r2SCAN meta-GGA run on rhombohedral Hf2Ti3Rh (R-3m) finished: unit cell dimension a = 5.545 Å, lattice parameter c = 12.14 Å